Calculated properties

Compound, Case, Functional, Y-F Wiberg bond order (forming bond)
the second transition state in the aqueous cleavage of the Y-O bond of Y(OH)F(H2O)-OY(OH)2(H2O) (a cluster model of Y2O3) by HF2⁻, "3 further explicit waters, etchant at 1 mol/L, a path on which the metal first binds the new group; at this point: Y-F forms", ωB97M-V/SMD//B3LYP-D4, 0.10